SrPa9O20 (P-1, triclinic) was studied in r²SCAN, where its calculated band gap equals 0.00 eV.
Y6SnTe3Se2 (C2/m, monoclinic) was studied in HSE, where its calculated band gap equals 0.00 eV.
Bi2O2S (I4/mmm, tetragonal) was studied in HSE, where its calculated band gap equals 1.55 eV.
Sc2ZrAlC (P4/mmm, tetragonal) was studied in r²SCAN, where its calculated band gap equals 0.00 eV.